Calculated properties

crystal; symmetry; case; functional; remark; result
Pb2O3; R-3; F on O's site; r2SCAN+rVV10 with HSE06 band edges; further charges may be stable; "E(+/-) - E_VBM 1.62 eV; E_CBM - E(+/-) 0.66 eV"
Cu3NiO(PO4)2; P21/c; Cu and Ni on each other's sites, charge: 0; r2SCAN+U; -; formation energy of a pair of neighbouring anti-site defects 0.55 eV
chromium aluminium carbide(0001) surface; R3m, rhombohedral; Cr-terminated, with C beneath and, on the other side, Al-terminated, with Cr beneath; DFT (r2SCAN); -; "mean E_surf 2.36 J/m^2; isotropic part of the mean tensile surface stress 0.5 N/m"
FeMo3S4; P-1; (100) surface, ending in Fe over S; DFT (r2SCAN); -; calculated energy gap at the surface 0.46 eV
TlSbP2Se6; P21, monoclinic; S incorporated on the Se sublattice (SSe), lattice site 2a (0.34 0.41 0.99), growth environment most favourable for its incorporation; r2SCAN+rVV10 with HSE06 band edges; further charges may be stable; defect formation enthalpy with the Fermi energy at midgap -0.04 eV
C16H26Cu2N4O12(10-1) surface; P-1, triclinic; terminated by H (out of CH3O2), with H (out of H2O), CH (out of CH2O), H, C, H, 2 H, H, O, HO (out of CH2O), C, HO (out of H2O), C3N, CH2O2 (out of CH3O2) and O beneath; r2SCAN+rVV10; -; on-site magnetic moment μ of the outermost Cu atoms 0.67 μB
Ba2Hf3O8; C2/m, monoclinic; Al incorporated on the Hf sublattice (AlHf), Wyckoff site 4h, x = 0, y = 0.26, z = 0.5; r2SCAN with HSE06 band edges; -; spectral width of the emission at T = 300 K (e⁻ capture, initial q = 0) 0.74 eV
Bi3TaO7(010) surface; C2221, orthorhombic; terminated by O (out of 4 O), with 2 Bi, 3 O (out of 4 O) and 2 O beneath, from the bulk band edges; hybrid DFT (HSE06); -; ionization potential 5.51 eV